r²SCAN+U predicts that monoclinic Mg1 O8 V4 in C2 has a band gap pressure coefficient of -28.2 meV/GPa, a calculated hydrostatic deformation potential of the gap (dE_g/dlnV) of 3.69 eV, a calculated direct-gap volume deformation potential aV of 3.00 eV, a logarithmic derivative of the magnetic moment with respect to volume of 0.26 and a B of 131 GPa.
DFT-r2SCAN gives the 99Ru Mössbauer spectrum of ZrTaRu in Cmcm an isomeric shift of ruthenium referred to Ru metal of -0.02 mm/s, a quadrupole coupling eQV_zz at the Ru site of -0.15 mm/s, a principal component of the electric field gradient at the ruthenium site of -1.94 ×10²¹ V/m² and a Ru quadrupolar asymmetry parameter ηQ of 0.82.